First-principles data

MgZnO<sub>2</sub> [R-3m, no. 166], (11-20)-oriented surface, slab thickness = 6.1 Å / PBE+D3(BJ) / ionization potential: 4.72 eV
Na<sub>2</sub>Ag<sub>3</sub>Cl<sub>5</sub> [C2/m, no. 12], (010)-oriented surface, slab thickness = 5.9 Å / HSEsol / ionization potential: 6.29 eV
Al<sub>4</sub>PAs<sub>3</sub> [Cm, no. 8], (010)-oriented surface, slab thickness = 4.0 Å / r2SCAN meta-GGA / ionization potential: 6.01 eV
HfO2 [Pca21], (100) surface, 7.8 Å film / DFT (PBEsol) / ionization potential: 7.24 eV
SiC [Pmma, no. 51], (100)-oriented surface, slab thickness = 9.0 Å / r2SCAN meta-GGA / ionization potential: 4.42 eV [measured: SiC (cubic, F-43m): ionisation energy = 7 eV (photoemission threshold)]
Bi<sub>2</sub>SSe<sub>2</sub> [R-3m, no. 166], 2D form, 2 ML / r2SCAN+rVV10 / ionization potential: 5.93 eV
Al<sub>2</sub>PSb [R3m, no. 160], (11-20)-oriented surface, slab thickness = 8.3 Å / DFT (PBE) / ionization potential: 5.12 eV
In<sub>3</sub>Sb<sub>3</sub>Se<sub>4</sub>S<sub>2</sub>Te<sub>3</sub>, 2D form / DFT-LDA (remark: doubtful) / ionization potential: 5.90 eV